DFT results

rhombohedral Rh3Al4 (#166) was studied in GGA-PBEsol, where its bulk modulus B equals 171 GPa.
Within GGA-PBEsol, rhombohedral InAu2Sb (#166) is found to have a bulk modulus B of 86 GPa.